{"formula": "rutile O2Sn", "sg": "P42/mnm", "case": "Zn–Nb defect pair (Zn(Sn)–Nb(Sn)), charge -1, atom: Nb with 6 O at 1.87 to 2.11 Å, part of the defect", "xc": "HSE06 ΔSCF on r2SCAN geometries", "remark": "such values missed their lab check, which had only other elements", "ΔE_B(Nb 3d) relative to Nb_Sn (q = +1) [eV]": -1.26}
{"formula": "trivalent silicon defect bonded to three oxygen atoms near the SiO2/Si(001) interface in model 2", "case": "2.6 Å into the amorphous SiO2 from interface 1, total charge 0, reaction: among the atoms of Si• + HCl, a step that breaks H-Cl and Si-H and forms Si-H and Si-Cl", "xc": "LC-ωPBE", "remark": "one path at one site in one model; a more direct path may be much lower; the dangling bond's spin starts on another atom; not checked against measurements", "E_TS − E(DB⁰) − E(HCl, gas) [eV]": 0.85}
{"formula": "Na5Sn2", "sg": "R-3m", "case": "r2SCAN structure", "xc": "LAK + Boltzmann transport with a constant relaxation time", "remark": "the same calculation in r2SCAN missed its lab check on Hall coefficients for a constant mean free path; a component's sign depends on the scattering that is assumed", "weak-field ordinary Hall coefficient at 295 K with the magnetic field along the a axis [×10⁻¹⁰ m³/C]": 14.6, "R_H (ordinary, B → 0, B ∥ c, T = 295 K, negative if electron-like) [×10⁻¹⁰ m³/C]": 2.72, "ordinary R_H at 295 K (low-field limit, directional average, negative if electron-like) [×10⁻¹⁰ m³/C]": 10.7}
{"formula": "Si–O bond cleavage in Si(OH)3-OTi(OH)3 (titanium silicate cluster model) by HF with H3O⁺ in aqueous solution", "case": "3 further explicit waters, etchant at 1 mol/L, its parts already together, associative path", "xc": "ωB97M-V/SMD//B3LYP-D4", "remark": "this method missed its lab check; the change with temperature is unreliable; the metal has fewer neighbors than in many solids, so may react far more easily than its film; the metal may hold too few waters; forms with a further bridge, which can be much lower, were left out", "ΔG‡(80 °C, largest rise from reactants or any earlier minimum) [kJ mol⁻¹]": 54.9, "log10 of the per-bond transition state theory rate in s⁻¹ at 80 °C with 1 M preformed etchant complex": 4.7}
{"formula": "baddeleyite-type HfO2", "case": "Ni-for-Hf substitution (Ni(Hf)), net spin 2 μB at charge +2 and 1 μB at charge +1", "xc": "hybrid DFT (HSE06)", "remark": "the same atoms are lower as another defect; such values missed their lab check", "ħω_eff, charge state q = +2, along the +2/+1 configuration coordinate [meV]": 27, "structural relaxation energy of the q = +1 state from the atomic positions of the q = +2 state [eV]": 0.99, "Huang–Rhys factor in charge state +1, starting from the geometry of charge state +2": 27, "ħω_eff, charge state q = +1, along the +2/+1 configuration coordinate [meV]": 30}
{"formula": "single Mn atom on suspended single-layer 1T-SnS2 with one V_S in the top face", "xc": "rev-vdW-DF2 on r2SCAN+rVV10 geometries", "remark": "not checked against measurements; a trap on the path costs more to leave; from below, a trap on the path costs more to leave; assumes that the spin changes freely; this method shows no barrier at that structure", "through-sheet diffusion barrier from above, starting at the landing site [eV]": -0.06}
{"formula": "H2O2/fluorinated w-ZnO(10-10) (11.9 F nm⁻²)", "case": "coverage 0.75 per nm², intact", "xc": "rev-vdW-DF2//r2SCAN+rVV10", "remark": "not checked against measurements; the surface is metastable, as it has a lower form", "E_slab+ads − E_slab − E_ads,free [eV]": -0.89}
{"formula": "a free-standing (001) film of 6 cation layers cut from polar orthorhombic (Pca21) ZrO2", "case": "polar axis c, with 1 × (Cl⁻ added on the positive face and H⁺ added on the negative face) per 27 Å² cell", "xc": "r2SCAN+rVV10", "remark": "not checked against measurements", "mean cation q_Bader (cation layer 1 from the +P face) [e]": 2.61, "mean cation q_Bader (cation layer 2 from the +P face) [e]": 2.68, "mean cation q_Bader (cation layer 3 from the +P face) [e]": 2.68, "mean cation q_Bader (cation layer 4 from the +P face) [e]": 2.68, "mean cation q_Bader (cation layer 5 from the +P face) [e]": 2.68, "mean cation q_Bader (cation layer 6 from the +P face) [e]": 2.63}
{"formula": "amorphous HfO2 on an amorphous SiO2 substrate", "case": "O atom (bonded to 3 Hf at 1.99 to 2.07 Å; 3.7 Å from the defect's centre; 3.3 Å into the amorphous HfO2 from the interface) at an O vacancy (charge 0; 5.5 Å into the amorphous HfO2 from the interface) in a stack", "xc": "PBEsol ΔSCF on HSE06 geometries", "remark": "atoms' shifts narrowly missed their lab check; one small model of the interface", "O 1s binding energy shift relative to the average inside the defect-free amorphous HfO2 [eV]": -0.33, "initial-state O 1s CLS vs. the mean line of the defect-free a-HfO2 interior [eV]": -0.35, "final-state contribution to the O 1s core-level shift relative to the mean line inside defect-free amorphous HfO2 [eV]": 0.02}
{"formula": "H-terminated Si(100)-(2×1), one H per surface dimer atom", "case": "(2,4-dimethylpentadienyl)(ethylcyclopentadienyl)ruthenium adsorbed, 1.18 nm² cell", "xc": "transition-state theory on r2SCAN+rVV10", "remark": "not checked against measurements; crowded by its periodic images", "Arrhenius E_a for molecular desorption at 250 °C [eV]": 0.52, "log10 of the desorption prefactor of the molecularly adsorbed species in s⁻¹ at 250 °C": 17.8, "log10 of the first-order rate constant for molecular desorption in s⁻¹ at 150 °C": 11.5, "log10 of the first-order rate constant for molecular desorption in s⁻¹ at 250 °C": 12.7}
{"formula": "amorphous InGaZnO4 with 6.9×10¹⁴ OH/cm²", "case": "reaction [C6H6N]* + MoO2Cl2 → Cl* + [C6H6N]MoO2Cl at a full inhibitor layer of aniline (bound by aniline + OH* → C6H6N* + H2O; 4.3 per nm²), 1.16 nm² cell", "xc": "r2SCAN+rVV10", "remark": "not checked against measurements; one patch of a glass that a learned potential made; the slab has a lower form", "ΔE_rxn (separated reactants → adsorbed products) [eV]": -0.92, "energy of the separated products relative to the separated reactants [eV]": -0.12}
{"formula": "amorphous Si3N4 with surface densities of 4.3 NH2 and 4.3 NH per nm²", "case": "reaction N-[C3H7Cl2Si]* + Hf(NMe2)4 → N-Hf(NMe2)3* + [C3H7Cl2Si]NMe2 (Hf(NMe2)4 = tetrakis(dimethylamido)hafnium) at a full inhibitor layer of trichloro(propyl)silane (bound by Si(nPr)Cl3 + H* → SiC3H7Cl2* + HCl; 2.6 per nm²), less one molecule per cell,, 1.16 nm² cell", "xc": "optB88-vdW//r2SCAN+rVV10", "remark": "not checked against measurements; its edge-sharing tetrahedra may be unusually reactive; one patch of a glass that a learned potential made; the separated products may be too high; the slab has a lower form", "energy of the separated products relative to the separated reactants [eV]": 0.01}